First-principles data

- bare C54-TiSi2(001), surface Ti atom (bonded to 8 Si, and to Cl of the adsorbate; 0.1 Å above the adsorbate-free surface's top heavy atom; one of 3 alike) beside reacted GaCl3 (split into Ga (on Si) and 3 × Cl (on Ti)), coverage 0.64 per nm²: r2SCAN ΔSCF on r2SCAN+rVV10 geometries (remark: its lab check passed, but had no case like this; the thin slab distorts; the surface is metastable, as it has a lower form; its calibration, in a metal, may not carry over; other products may be lower) Ti 2p3/2 core-level binding energy (CLBE, Fermi-level reference, aligned to one measured peak) 454.21 eV
- clean Rh(111) surface, band of the antisymmetric Mo-F stretch of F bonded to Mo and Rh (the higher in wavenumber of 2 such; one mode per cell) at the reacting site after the step MoF6 → MoF5* + F*, 1.0 nm² cell: rev-vdW-DF2 (remark: not checked against measurements; the product may have lower forms) integrated IR absorption intensity per cell, polarised along the surface normal 0.0 km/mol
- interstitial C near the interface of nitrided SiO2 on the polar faces of 4H-SiC, 2.2 Å into the amorphous SiO2 from interface 2, the C face, (000-1), of 4H-SiC against nitrided SiO2, bonded to 1 O + 1 Si at charge +2, bonded to 1 O + 2 Si at charge -2, Fermi level at the VBM of 4H-SiC, against graphite: DFT-r2SCAN (remark: one site in one model; includes a wider rearrangement of the stack; not checked against measurements) formation energy of the defect with charge q = +1 4.08 eV, formation energy of the defect with charge q = 0 4.23 eV
- a-InGaZnO (In:Ga:Zn = 10:1:1), O atom (bonded to 4 In; 2.50 Å from the defect) at interstitial H (charge -1; as H on metal; nearest metals Zn at 1.8 Å, In at 1.9 Å, In at 2.9 Å, In at 3.3 Å and In at 3.4 Å): DFT-r2SCAN (remark: not checked against measurements; a learned potential made the glass; the structure isn't a minimum in HSE06; usually not the lowest form at this charge; without the cell's charged background, about 0.2 eV higher per unit of positive charge; with the core hole its sign may differ) initial-state O 1s binding energy relative to the average for oxygen in the defect-free film -0.10 eV, O 1s BE shift (initial state only, same atom, defective minus pristine) -0.21 eV
- AlN, O–Zr defect pair (O_N–Zr_Al), charge 0, spin 1, about Cs symmetry, nucleus: Al with 4 N at 1.87 to 1.91 Å, 2.9 Å from the atom with the most spin, mean of 2 alike: DD-PBE0 on HSE06 geometries (remark: the ground state is unsure) aluminum-27 nuclear quadrupole coupling eQV_zz/h -2.48 MHz, atomic spin population (Voronoi partitioning) 0.049 electrons
- substitutional carbon (C_O) near the interface in an amorphous HfO2-on-InGaZnO4 stack, both layers amorphous, 0.9 Å into the amorphous InGaZnO4 from interface 1: DFT-r2SCAN (remark: one site in one model; one charge is only metastable; the glass itself may hold the carrier; the same calculation in HSE06 missed its lab check) Fermi level above the amorphous InGaZnO4 VBM at which charge states -1 and -2 have equal formation energy 2.03 eV
- monoclinic HfO2, Si–Si defect pair (Si_Hf–Si_Hf), charge +1, spin 1/2, about C1 symmetry, nucleus: Si with 4 O at 1.65 to 1.71 Å, part of the defect, 3.2 Å from the atom with the most spin: DFT-HSE06 (remark: the isotropic part lacks core polarization) ²⁹Si Fermi contact term 0.20 MHz, silicon-29 dipolar hyperfine coupling constant (A∥ − A_iso)/2 -0.28 MHz
- ordered Mg0.25Zn0.75Se (#215), Sn on the Se site (Sn_Se), an ordered alloy: r2SCAN with HSE06 band edges ZPL position for electron capture by a center of charge +1 1.53 eV, lattice reorganization energy λ (e⁻ capture, initial q = +1) 0.96 eV, mean phonon energy of the q → q − 1 electron-capture transition with q = +1 17 meV, Huang–Rhys factor (lower bound) for electron capture in the +1 charge state 58.0, classical electron capture barrier for charge state +1 0.09 eV, FWHM at 300 K of the luminescence from electron capture by a centre of charge +1 0.53 eV
- oxidation of the Si-Ge linkage of the cluster Si(OH)3-GeH3, modelling SiGe, by aqueous CH₃COOOH in the presence of HF, 3 further explicit waters, etchant at 1 mol/L, its parts already together, multistep oxidation: ωB97M-V/C-PCM//B3LYP-D4 (remark: this method missed its lab check; the change with temperature is unreliable; ωB97M-V's barriers for Ge and SiGe are far above those from measured etch rates) log10 of the Eyring rate constant per bond (s⁻¹) at 80 °C and 1 M preassociated etchant -2.0
- bixbyite In2O3, Sn–O defect pair (Sn_In–O_i), charge 0, spin 1/2, on the In site with 6 O at a mean 2.19 Å, about C1 symmetry, nucleus: O with 4 In at 2.08 to 2.25 Å, 2.52 Å from the atom with the most spin: DD-PBE0 on HSE06 geometries (remark: this charge is never the stable one) ¹⁷O A_iso -6.43 MHz, ¹⁷O anisotropic HFCC A_aniso (A∥ = A_iso + 2A_aniso) -4.91 MHz, ¹⁷O quadrupole coupling constant 1.19 MHz, atomic spin population (Voronoi partitioning) 0.025 electrons
- H_i defect in amorphous In-Hf oxide, cation ratio In:Hf = 5:1, 155-atom sample no. 6, Fermi level at the conduction band minimum, against ½H2: HSE06 (relaxed in HSE06) (remark: a learned potential made the glass; not checked against measurements; includes a lasting rearrangement of the glass) formation energy of a hydroxyl with two nearby trapped electrons at the most stable site in charge state -1 0.16 eV
- a-GaZnO (Ga:Zn = 1:1), Zn atom (bonded to 4 O; 2.69 Å from the defect) at interstitial H (charge -1; as H on metal; nearest metals Ga at 1.6 Å, Zn at 1.7 Å, Zn at 2.7 Å, Ga at 2.7 Å and Ga at 3.2 Å): LAK on r2SCAN geometries (remark: such values missed their lab check; a learned potential made the glass; usually not the lowest form at this charge; includes a lasting rearrangement of the glass) zinc-67 quadrupolar coupling C_Q -29.7 MHz
- a-InZnO (In:Zn = 1:2), O atom (bonded to 1 In and 2 Zn; 3.81 Å from the defect) at an O vacancy (charge +2; the missing O was bonded to 2 In and 2 Zn; nearest metals In at 2.2 Å, Zn at 2.2 Å, In at 2.3 Å, Zn at 2.8 Å and Zn at 3.4 Å): DFT-r2SCAN (remark: not checked against measurements; a learned potential made the glass; without the cell's charged background, about 0.2 eV higher per unit of positive charge; with the core hole its sign may differ) initial-state O 1s binding energy relative to the average for oxygen in the defect-free film -0.24 eV, O 1s BE shift (initial state only, same atom, defective minus pristine) 0.07 eV
- a-InZnO (In:Zn = 5:1), Zn atom (bonded to 5 O at 1.93 to 2.36 Å), defect-free, quenched sample 3: LAK on r2SCAN geometries (remark: such values missed their lab check; a learned potential made the glass) zinc-67 quadrupolar coupling C_Q 17.4 MHz
- the product complex of the gas-phase protolysis Hf(CH3O)3I + HI → Hf(CH3O)2I2 + CH3OH, singlet: ωB97X-D3(BJ) entropy with respect to the infinitely separated reactants (298 K, 1 bar) -147.2 J/(mol K), q_Hirshfeld (first reactant fragment) 0.06 e
- gaseous AsCl2(NEt2), name: dichloro(diethylamino)arsine: binary-encounter-Bethe (BEB) theory on G0W0 levels//ωB97X-D3(BJ) (remark: not checked against measurements) 10 eV total electron ionisation (EI) cross-section 0.104 Å², 12 eV total electron ionisation (EI) cross-section 0.842 Å², 15 eV total electron ionisation (EI) cross-section 3.56 Å², 20 eV total electron ionisation (EI) cross-section 9.29 Å², 30 eV total electron ionisation (EI) cross-section 17.3 Å², 50 eV total electron ionisation (EI) cross-section 23.6 Å²
- the aqueous oxidation of the Si-Si bond of SiH(OH)-SiH2 in the ring SiH(OH)(SiH2)5 (a cluster model of amorphous silicon) by peracetic acid, 3 further explicit waters, etchant at 1 mol/L, multistep oxidation: ωB97M-V/SMD//B3LYP-D4 (remark: this method missed its lab check) ΔG‡(25 °C, largest rise from reactants or any earlier minimum) 77.4 kJ mol⁻¹, base-10 logarithm of the per-bond Eyring rate in s⁻¹ at 25 °C and an etchant concentration of 1 mol L⁻¹ -0.8, Eyring log(k2/M⁻¹ s⁻¹) per bond at 25 °C and infinite dilution -0.8
- reaction HCOOH* → HCO* + OH* on Mo(110) precovered with 2.3 (Cp) per nm², 1.75 nm² cell: harmonic transition-state theory on RPBE//rev-vdW-DF2 (remark: any barrier to entering the layer is left out) log10 of the probability of reaction per impinging gas molecule at 300 °C, provided the layer does not block it -3.0
- ordered Hf0.5Zr0.5O2 (#7), Sc–vacancy defect pair (Sc_Hf–Vac_O), on the O site with 2 Hf + 1 Zr neighbours at a mean 2.11 Å, net spin 1 μB at charge 0 and 0 μB at charge -1, in a metastable form at charge -1: DD-r2SCAN (remark: the host also self-traps holes; such values missed their lab check) emission linewidth at 0 K for hole capture by the -1 charge state 0.50 eV
- CH2CHCH/RhSi(011) (MnP-type, b < a < c setting, Si-terminated) with 6.3 Cl/nm² preadsorbed, 1.58 nm² cell: r2SCAN+rVV10//rev-vdW-DF2 (remark: the same calculation in rev-vdW-DF2 missed its lab check on clean surfaces) ΔE_form (ref. CH4(g) and H2(g)) 3.31 eV, weakening of adsorption relative to the clean surface (positive if weaker) 0.51 eV
- diamond cubic Si (Fd-3m), Te on Si's site next to a vacancy of Si, in its lowest form at each charge: DD-r2SCAN (remark: the spin is unsure) (0/−1) thermodynamic transition level above the valence band edge 0.95 eV, pressure coefficient of the (0/-1) transition level relative to the valence band maximum -27 meV/GPa, pressure derivative of the (0/-1) level depth below the conduction-band minimum 10 meV/GPa
- amorphous In-Ga oxide (In:Ga = 2:1), O atom (bonded to 4 In; 2.85 Å from the defect) at an O vacancy (charge 0; the missing O was bonded to 2 In and 1 Ga; nearest metals In at 1.6 Å, Ga at 1.7 Å, In at 2.6 Å, In at 3.3 Å and In at 3.6 Å): LAK on r2SCAN geometries (remark: such values missed their lab check; a learned potential made the glass) ¹⁷O quadrupole coupling constant (C_Q) 2.57 MHz
- reaction AlI* → Al* + I* on Al/Cu-terminated η2-CuAl(001) (axes b < c < a): rev-vdW-DF2 Al-I bond length in the transition state (breaking bond) 3.21 Å, modulus of the imaginary harmonic frequency of the transition structure on a rigid slab 32 1/cm, Bader charge on the adsorbate in the transition state (net) -0.34 e, ΔZPE‡ (forward) -0.01 eV
- rutile TiO2 (#136), Re on the Ti site (Re_Ti), charge 0, spin 3/2, about D2h symmetry, nucleus: O with 3 Ti at 1.92 to 2.00 Å, 4.62 Å from the atom with the most spin, mean of 4 alike: r2SCAN on HSE06 geometries atomic spin population (Voronoi partitioning) 0.002 electrons
- clean Cu(100) surface, surface Cu atom (bonded to H and 8 Cu; level with the adsorbate-free surface's top heavy atom; one of 6 alike) beside the adsorbed product of the step H2 → H* + H* (H2 dissociates at a bond to H), coverage 0.99 per nm²: PBEsol ΔSCF on r2SCAN+rVV10 geometries (remark: the product may have lower forms) Cu 2p3/2 core-level binding energy (CLBE, Fermi-level reference, aligned to one measured peak) 932.60 eV, Cu 2p3/2 BE shift from the substrate signal -0.21 eV
- bilayer of boron phosphide on WSSe (Se-W-S from the bottom) midway between AbA Bc and AbA Ca stacking, sites lettered from the bottom, anions in capitals, strained to a common lattice: rev-vdW-DF2 (remark: not checked against measurements) electrostatic potential offset between vacuum plateaus (top minus bottom) -558.4 mV
- HfC (111) (#225), 16.1 Å slab, relaxed in the 1×1 cell, cut between atomic planes 1.34 Å apart, with Hf outermost on one side and C on the other: DFT-r2SCAN (remark: r2SCAN probably overstates the clean faces' magnetism; may depend on the slab's thickness) work function (on the side cut with Hf outermost) 3.69 eV, work function (on the side cut with C outermost) 5.51 eV
- F on Se's site in free-standing monolayer SnSe (puckered): DFT-HSE06 (remark: such sites, shapes and spins missed their lab check) spin magnetic moment per supercell, charge state -1 0.0 μ_B, dNN(F–Sn), q = -1 2.04 Å, F Bader charge, charge state -1 -0.83 e, spin magnetic moment per supercell, charge state -2 1 μ_B, dNN(F–Sn), q = -2 2.14 Å, F Bader charge, charge state -2 -0.82 e
- CH3CHI(ads) on Ru(0001) precovered with cyclopentadienyl (Cp) groups at 1.9 per nm², 1.59 nm² cell: rev-vdW-DF2 (remark: this method missed its lab check on clean surfaces; an adsorbed state may be short-lived) ΔE_form with CH4, HI and H2 gases as the energy reference 2.01 eV
- gaseous IrCl4, name: iridium tetrachloride: G0W0@ωB97X-D3(BJ)//ωB97X-D3(BJ) (remark: not checked against measurements) binding energy of occupied level 1, counted from the highest, with levels of like energy grouped 10.9 eV, binding energy of occupied level 2, counted from the highest, with levels of like energy grouped 11.0 eV, binding energy of occupied level 3, counted from the highest, with levels of like energy grouped 11.1 eV, binding energy of occupied level 4, counted from the highest, with levels of like energy grouped 11.3 eV, binding energy of occupied level 5, counted from the highest, with levels of like energy grouped 11.6 eV, binding energy of occupied level 6, counted from the highest, with levels of like energy grouped 12.0 eV
- θ_O = 0.5 ML on W(110), threefold hollow sites, (2×1), band of the antisymmetric N-C stretch of CH3 bonded to N (mixed with the rock of CH3 bonded to N; one mode per cell) at the reacting site after the step SiMe3(NMe2) → SiMe3* + NMe2*, 1.1 nm² cell: r2SCAN+rVV10 (remark: not checked against measurements; the product may have lower forms) integrated IR absorption intensity per cell, polarised along the surface normal 0.1 km/mol
- a-GaZnO (Ga:Zn = 1:2), O atom (bonded to 4 Zn; 2.98 Å from the defect) at an O vacancy holding one H (charge -1; as H on metal; the missing O was bonded to 1 Ga and 3 Zn; nearest metals Zn at 1.3 Å, Ga at 1.7 Å, Zn at 2.0 Å, Zn at 2.1 Å and Zn at 3.2 Å): LAK on r2SCAN geometries (remark: such values missed their lab check; a learned potential made the glass; it may ionize in a larger cell; metals trap two of the electrons, and in HSE06 such forms are almost never as stable as charge +1) ¹⁷O quadrupole coupling constant (C_Q) 2.18 MHz